Simulation summary

When Al4SbP3 (P-43m) (-1% uniaxial strain along [001]) is calculated with GW (G0W0 from PBE), the calculated electronic band gap is 1.11 eV.
We ran PBE on ordered Cd0.25Mg0.75S0.5Se0.5 (P3m1) and found that its atomic volume is 25.6 Å³/atom.
We ran PBEsol on a 2D slab of WSSe (+3% in-plane uniaxial strain perpendicular to the shortest lattice vector, other dimensions fixed) and found that its ionisation energy is 5.44 eV.
When CoSe (P63/mmc) (under 6 GPa) is calculated with PBEsol, the a is 3.508 Å, the lattice parameter c is 5.047 Å, the D_calc is 8.513 g/cc, the mean nearest-neighbour (NN) spacing is 2.386 Å, the shortest Se nearest-neighbour distance is 2.386 Å and the distance from Se to its farthest first-shell neighbor is 2.386 Å. Experimentally, CoSe (P63/mmc) at ambient pressure has a density of 7.65 g/cm³ (288 to 298 K). Experimentally, CoSe (freboldite, P63/mmc) at ambient pressure has a = 3.61, c = 5.28 Å.
We ran LDA on CrCo2Al (Fm-3m) (+1.5% biaxial (111) strain at constant perpendicular cell length) and found that its total magnetic moment per atom is 0.75 Bohr magnetons per atom. As measured, unstrained CrCo2Al (Fm-3m) has a saturation moment per atom of 0.388 μB (at 4.2 or 5 K).
When a sheet of BiSbSe3 is calculated with RPBE (remark: doubtful), the electron affinity χ is 5.03 eV.
We ran PBE on ordered Sn0.5Si0.5O2 (Pnc2) and found that its average electron effective mass is 0.26 m_0.
When anti-rutile Ti2N ([100] axis strained uniaxially by +3%) is calculated with GFN1-xTB (tight binding), the energy difference ΔE with respect to the unstrained lattice is -89.11 meV per atom and the σ (uniaxial, tension positive) is -4.907 GPa.
We ran r2SCAN on Na2PdI6 (Fm-3m) and found that its atomic volume is 37.7 Å³/atom.
When BiTeCl (P63mc) is calculated with MACE-MPA-0+D3(BJ) (machine-learned potential), the atomic volume is 32.6 Å³/atom.
When ordered Ge2.5Si0.5N4 (Pm) (uniaxial [001] strain of +2%, laterally clamped) is calculated with PBE, the σ (uniaxial, tension positive) is 5.901 GPa.
When Re4SSe5Te2 (Pm) is calculated with PBE+D3(BJ), the DOS near E_F (about ±0.4 eV) is 0.300 states/eV per atom.
When AlSn (P-6m2) (uniaxial [0001] strain of -4.5%, laterally clamped) is calculated with PBE, the lowest zone-center optical phonon frequency (negative if imaginary) is 127.6 1/cm.
When YAlO3 (R32) ([1-100] axis strained uniaxially by +1.2%) is calculated with PBEsol, the energy difference ΔE with respect to the unstrained lattice is 1.108 meV per atom and the σ (uniaxial, tension positive) is 2.621 GPa.
We ran PBE on HfVN2 (P4/mmm) and found that its atomic volume is 10.6 Å³/atom.
When ordered Hf1.5Zr0.5N (Amm2) (ε_biax = +0.75% in the (100) plane) is calculated with PBE, the DOS near E_F (about ±0.2 eV) is 0.439 states/eV per atom, the energy difference ΔE with respect to the unstrained lattice is 2.128 meV per atom and the mean in-plane stress (negative in compression) is 2.937 GPa.
We ran PET-MAD-S 1.6 (machine-learned potential) on Ga4Al2N3As3 (P3m1) and found that its atomic volume is 16.3 Å³/atom.
When Ta2SiGe (Immm) is calculated with PBE, the atomic volume is 16.4 Å³/atom.
When WCo3PtPd3 (P-4m2) is calculated with EAM (force field), the atomic volume is 13.7 Å³/atom.
We ran EAM (force field) on FePtPdNi (Pmmm) (+1% biaxial strain in the (001) plane) and found that its atomic volume is 12.9 Å³/atom.
When La2MnFeO6 (Fm-3m) is calculated with PBE, the formation enthalpy is -2.52 eV/atom.
We ran PBE on GaCu2Zn (P4/mmm) and found that its elastic stiffness coefficient c13 is 105.2 GPa, its elastic stiffness coefficient c33 is 112.3 GPa, its elastic stiffness coefficient c44 is 54.23 GPa, its Poisson's ratio (Hill) is 0.387, its v_L (polycrystal) is 4.198 km/s and its polycrystalline transverse sound velocity is 1.804 km/s.
We ran PET-MAD-S 1.6 (machine-learned potential) on TiPdAgGa (F-43m) and found that its atomic volume is 15.6 Å³/atom.
We ran LAK on Sr2HfRuO6 (C2/m) (remark: doubtful: it includes the strain energy of another functional's geometry) and found that its formation enthalpy is -2.96 eV/atom.